DFT results

sapphire (Al2O3), substitutional Ca impurity at the Al site (Ca_Al), charge 0, spin 1/2, about C1 symmetry, nucleus: Al with 6 O at 1.84 to 2.00 Å, 1.87 Å from the atom with the most spin by r2SCAN on HSE06 geometries => ∫(ρ↑ − ρ↓) dV over the atom's Voronoi cell -0.003 electrons
Ge(111) surface with each topmost Ge atom bonded to one H atom, etch step (*Ge)SiH(OH)2 + HF(g) → *GeH + SiHF(OH)2(g) (HF breaking the last Si-Ge back bond), cell area 1.25 nm² by HSE06-D3(BJ)//r2SCAN+rVV10 with a ωB97M-V cluster correction (remark: not checked against measurements) => adsorption energy ΔE_ads of the unreacted species (more negative = more strongly bound) -0.43 eV, ΔE (separated reactants → separated products) -1.21 eV, reaction energy ΔEr (free reactants to adsorbed products, desorption excluded) -1.42 eV, desorption energy of the gas-phase product 0.21 eV